DFT results

formula	symmetry	method	result
K2Li2Be3F10	Fdd2	r2SCAN+rVV10	mass density 2.35 g/cm3; atomisation energy per atom 4.88 eV atom⁻¹
Cs2GeBrCl3	Aem2	hybrid DFT (HSE06)	theoretical energy band gap 2.33 eV
CsRbSn2Bi2	P-6m2	r2SCAN+rVV10	mass density 5.88 g/cm3; E_compound − E_competing phases 12 meV per atom; atomisation energy per atom 2.63 eV atom⁻¹; total DOS at the Fermi energy 0.02 per eV per atom
Y2SnTe	R-3m	DFT (r2SCAN)	mean atomic volume 30.3 Å³/atom
B2 ZrRu	Pm-3m	DFT-PBEsol	bulk resistivity at room temperature 6.3 uOhm cm
Bi2MoO6	Aea2	DFT (r2SCAN)	electronic part of the relative permittivity (εel) 5.79; lowest Γ-point optical vibrational wavenumber -38 cm⁻¹; highest Γ-point phonon frequency including LO–TO splitting 953 cm⁻¹
K3Si3B2O10Cl	C2	DFT (r2SCAN)	mean atomic volume 14.2 Å³/atom
LiAlW2N4	P-3m1	DFT (r2SCAN)	theoretical min. direct gap 0.81 eV